Simulation summary

Calculations on Ca2MoO6Zr [P-1] with r2SCAN+U yield a Zr quadrupolar coupling constant CQ (absolute value) of 18.6 MHz, a highest-frequency Zr NQR line of 5.45 MHz, an EFG tensor eigenvalue Vzz for Mo of -11.7 ×10²¹ V/m², an asymmetry parameter of the electric field gradient at Mo of 0.15, a Mo quadrupolar coupling constant CQ (absolute value) of 6.20 MHz and a highest-frequency Mo NQR line of 1.85 MHz.

Calculations on SmAu2Si2 [I4/mmm] with r²SCAN yield an average Sm Bader charge of 1.64 e, an average Au Bader charge of -0.91 e and an average Si Bader charge of 0.09 e.

Calculations on FrHO8P2Zn2 [Cmce] with r²SCAN yield an EFG tensor eigenvalue Vzz for H of 0.43 ×10²¹ V/m², an asymmetry parameter of the electric field gradient at H of 0.55, a H quadrupolar coupling constant CQ (absolute value) of 0.029 MHz, a highest-frequency H NQR line of 0.026 MHz, an EFG tensor eigenvalue Vzz for P of 2.02 ×10²¹ V/m² and an asymmetry parameter of the electric field gradient at P of 0.06.

Calculations on BaLaSn3 [Cmcm] with r²SCAN yield an unscreened intraband plasma energy of 2.30 eV, a minimum principal-axis bare plasma energy ħω_p,min of 1.52 eV, a lowest plasmon excitation energy of 11.44 eV, a solar absorptance αs (opaque) of 52 %, a luminous transmittance of a 10 nm thick film of 30 % and a hyperbolic spectral bandwidth Δ(ħω) of 0.00 eV.

With r²SCAN, we obtain for SrPd3Al2 [Cmcm] a nearest-neighbour bond length d(Pd–Al) of 2.49 Å and a nearest-neighbour bond length d(Sr–Pd) of 3.14 Å.

With r²SCAN, we obtain for Cs2V2O6·H2O [Pbcm] a 5p-projected electron count per Cs site in the occupied bands of 6.0, an occupied Cs 5p band centre relative to the VBM of -5.64 eV, a 3d-projected electron count per V site in the occupied bands of 3.0, an occupied V 3d band centre relative to the VBM of -2.65 eV, a 2p-projected electron count per O site in the occupied bands of 4.8 and an occupied O 2p band centre relative to the VBM of -1.76 eV.

With r2SCAN+rVV10, we obtain for CaHfBi2 [R-3m] an absorption cross section per unit volume of a small sphere in water from 400 to 700 nm of 14 μm²/μm³ and an absorption cross section per unit volume of a small sphere in water from 700 to 1350 nm of 4.6 μm²/μm³.

With r²SCAN, we obtain for AgBaGaSn2 [I-4m2] a D(EF) of 0.25 per eV per atom.

With r²SCAN, we obtain for AsNb3Se3 [P63/m] an E_form of -0.96 eV/atom.

With r2SCAN+rVV10, we obtain for C5H11NO2S [C2/c] a nearest-neighbour bond length d(H–N) of 1.04 Å, a nearest-neighbour bond length d(C–H) of 1.09 Å, a nearest-neighbour bond length d(C–O) of 1.25 Å and a nearest-neighbour bond length d(C–S) of 1.80 Å.

With r²SCAN, we obtain for Fe2PtRh [P4/mmm] a magnetic moment per atom of 0.00 Bohr magnetons per atom.

Calculations on MoPt3 [Pmmn] with r²SCAN yield a R(450 nm) of 65 %, a R(550 nm) of 66 %, a R(633 nm) of 65 % and a R(650 nm) of 65 %.